tetragonal DyZnAsO (P4/nmm) | py-sc-fermi, on r2SCAN's energies with HSE06's band edges | E_F − E_V at 300 K -0.05 eV | base-10 logarithm of the hole carrier concentration per cubic centimeter at 300 K 20.4 | base-10 logarithm of the number of acceptor atoms in solid solution per cubic centimeter 20.4
tetragonal Zn2OS (I-42d) | py-sc-fermi, on r2SCAN's energies with HSE06's band edges | E_F − E_V at 300 K 0.85 eV | base-10 logarithm of the hole carrier concentration per cubic centimeter at 300 K 5.3 | base-10 logarithm of the number of acceptor atoms in solid solution per cubic centimeter 14.7